DFT results

Within DFT-HSE06, the (100) K2CdSnS4 surface in C2, No. 5 (thickness t = 10.6 Å) is found to have a surface energy σ of 0.25 J m-2.